First-principles data

rhombohedral Pd$_3$S$_2$ (R32) by DFT (PBEsol) => density of states N(E) averaged over approximately E$_F$ ± 0.2 eV 0.347 states/eV per atom
B2 MnPd, iridium replacing palladium (Ir$_{Pd}$), 1 in 16 by GAM => density of states N(E) averaged over approximately E$_F$ ± 0.4 eV 0.504 states/eV per atom, net spin magnetization integrated over the cell 0.002 μ_B, maximum spin magnetic moment on a single atom 4.151 μ_B